r2SCAN molecular dynamics predicts that one impact of a neutral 25 eV Kr atom on Si(100)-(2×1), with one Cl on each dimer atom (incident along the normal, aimed at a point 0.1 Å from the highest Si atom, on a line that passes 0.75 Å from Cl 1.9 Å above the top and 0.10 Å from Si at the top, slab at 0 K, depths below the host's highest atom, negative above it) (remark: one trajectory, not a mean) has a lattice kinetic energy of the slab at time 491.4 fs of 3.95 eV and a lattice kinetic energy of the slab at time 617.4 fs of 4.87 eV.